First-principles data

Q: What does PBEsol on rescaled r²SCAN geometries give for a free-standing 0.59 nm thick (101) film of MoSi2 (I4/mmm) (6 atomic layers, both faces Si-terminated and cut 0.99 Å above the next Mo layer, with 7.4 O atoms/nm² adsorbed in an ordered layer on the top face) (remark: not checked against measurements)?
A: The adsorption energy per O atom relative to ½ O₂ (negative = bound, no ZPE) is -3.25 eV.

Task: estimate the RPBE on rescaled r²SCAN geometries result for a free-standing 1.11 nm thick (0001) film of MoP (P-6m2) (7 atomic layers, both faces Mo-terminated, with 5.5 O atoms/nm² adsorbed in an ordered layer on the top face) (remark: not checked against measurements).
Answer: adsorption energy per O atom relative to ½ O₂ (negative = bound, no ZPE) -3.84 eV

Q: What does RPBE on rescaled r²SCAN geometries give for a free-standing 0.61 nm thick (111) film of CoSi2 (Fm-3m) (6 atomic layers, both faces Si-terminated and cut 0.77 Å above the next Co layer, with 8.2 O atoms/nm² adsorbed in an ordered layer on the top face) (remark: not checked against measurements)?
A: The adsorption energy per O atom relative to ½ O₂ (negative = bound, no ZPE) is -2.14 eV.

Q: What does DFT (r2SCAN) give for a freestanding (110) thin film (t = 0.72 nm) of scandium trialuminide (#221) (ordered array of 4.2 oxygen adatoms per nm² on the upper face of 5 atomic layers ending in aluminum on both sides) (remark: not checked against measurements)?
A: The adsorption energy per O atom relative to ½ O₂ (negative = bound, no ZPE) is -4.58 eV.